First-principles data

Within DFT (PBE), MnRuO3 (space group R3c) (-1% biaxial strain in the (0001) plane) is found to have an electronic density of states near the Fermi level (within about 0.2 eV) of 0.394 states/eV per atom, a near-E$_{F}$ spin polarization of 94.75 %, a maximum site-projected spin moment of 2.947 μB, a strain-induced change in total energy of 1.057 meV per atom and a mean in-plane normal stress in the tension-positive convention of -1.689 GPa. C$_{2}$SiTa (space group P3m1) was studied in DFT (PBEsol), where its electronic density of states near the Fermi level (within about 0.2 eV) equals 0.484 states/eV per atom and its Fermi-surface average of v$_{F}$ equals 3.344 10⁵ m/s. Within DFT (PBE), CMo$_{2}$N$_{2}$Nb (space group P3m1) (under +1.5% shear between [0001] and [11$\bar{2}$0]) is found to have an electronic density of states near the Fermi level (within about 0.2 eV) of 0.331 states/eV per atom, a strain-induced change in total energy of 1.269 meV per atom and a shear component of the stress tensor of 2.621 GPa. the hafnium titanium iridium silicide Hf$_{2}$TiIrSi$_{4}$ (space group Pm) (uniaxial [010] strain of -1.5%) was studied in DFT (PBEsol), where its electronic density of states near the Fermi level (within about 0.2 eV) equals 0.426 states/eV per atom, its strain-induced change in total energy equals 1.778 meV per atom and its applied uniaxial stress (σ > 0 for tension) equals -2.292 GPa.